Simulation summary

Crystal; Symmetry; System; Theory; Energy of substitution [eV]
Zr4GaPN2; P-6m2; substitutional oxygen impurity at the nitrogen site, site fraction 1/8; MACE-MPA-0 (machine-learned potential); -1.3
ZrTi2TaN4; P2/m; F substituting for N (next to 2 Ta, 3 Ti and 1 Zr), 1 in 16; PBEsol; 0.0